| compound | symmetry | method | mean distance from Hf to its 4 nearest neighbours [Å] | mean distance from In to its 4 nearest neighbours [Å] |
|---|---|---|---|---|
| HfIn5Pt4 | C2/m | DFT (PBEsol) | 2.743 | 2.795 |